Computed values

Task: estimate the B3LYP-D4/C-PCM with no outer waters result for [VF2(OH)(H2O)3] dissolved in water (octahedrally coordinated, triplet spin state).
Answer: r(V–F) 1.892 angstrom, V–O distance to the hydroxido ligand 1.867 angstrom, distance from V to the nearest coordinated water oxygen 2.131 angstrom and longest V–O(H2O) bond 2.236 angstrom